Computed values

[PBEsol] Y8CoAg2 in C2/m, under uniaxial strain of +1.5% in the [001] direction: volume per atom = 25.6 Å^3/atom
[PET-OMAD-S (machine-learned potential)] ordered Ca5N2Se0.5S1.5 in P1: arithmetic mean of the Voigt and Reuss shear moduli = 33.53 GPa, polycrystalline Young's modulus (Hill) = 85.12 GPa, Poisson's ratio (Voigt–Reuss–Hill average) = 0.269, longitudinal sound velocity vl (polycrystalline) = 6.094 km s⁻¹, transverse acoustic velocity vT in polycrystalline form = 3.425 km s⁻¹, Debye temperature derived from elastic moduli = 415.3 K
[PET-OMat-S (machine-learned potential)] GdRhP in I4_1md: volume per atom = 19.2 Å^3/atom
[PBEsol] MoCoSi in F-43m: formation energy from the elements = -0.25 eV/atom
[r2SCAN+D3(BJ)] ZrSn2S4Se2 in Cm: theoretical lowest direct band-gap energy E_dir = 1.238 eV
[PBEsol] YSc2As3 in I4/mmm, fixed YSc2Sb3 cell: elastic constant C33 = 67.35 GPa, elastic constant C44 = 36.21 GPa, Poisson's ratio (Voigt–Reuss–Hill average) = 0.135, longitudinal sound velocity vl (polycrystalline) = 4.228 km s⁻¹, transverse acoustic velocity vT in polycrystalline form = 2.747 km s⁻¹, Debye temperature derived from elastic moduli = 302.9 K
[AM05] ZnCoO2 in Pmmm: theoretical Eg = 0.00 eV
[r2SCAN+D4] C11H24Cl6Ga2Te2 in P-1: average electron effective mass = 2.27 m_0
[PBEsol] NiCu2Sn4 in R-3m: N(E) within ~0.2 eV of EF = 0.394 states/eV per atom
[PBEsol] Co3AsO8 in R-3m, at 20 GPa: N(E) within ~0.4 eV of EF = 0.659 states/eV per atom, spin polarisation near the Fermi level = -66.86 %, maximum local spin moment = 0.509 Bohr magnetons
[MACE-MPA-0 (machine-learned potential)] HgMn6Te7 in I-4m2: K0 = 39 GPa
[r2SCAN-L] Hf2ZrN2 in R3m, at 2.5 GPa: volume per atom = 13.9 Å^3/atom
[PBEsol] Ag2CuInS4 in Ama2: N(E) within ~0.4 eV of EF = 0.612 states/eV per atom, energy difference ΔE with respect to the I-4 ordered configuration = 11.86 meV atom⁻¹
[vdW-DF2] RbNaRhF6 in P312: volume per atom = 18.8 Å^3/atom
[PBEsol] Y3Pd2Al in P4/mmm: N(E) within ~0.2 eV of EF = 0.640 states/eV per atom
[PBEsol] LiBSe2 in I-42d, -1.5% strain along [001], no Poisson relaxation: photon energy at which the absorption coefficient reaches 10 μm⁻¹ = 3.732 eV, spectral reflectance at 589 nm = 23.05 %, refractive index at 589 nm = 2.847, Im(ñ) at 589 nm = 0.000, refractive index at 193 nm = 2.257, Im(ñ) at 193 nm = 2.314